DFT results

Formula, Space group, Functional, Calculated min. direct gap [eV], experiment
CdB2HfO6, R-3, HSE, 6.368, -
β-SiC, -, revPBE, 4.552, "smallest direct gap 6.0 eV (cubic, 300 K)"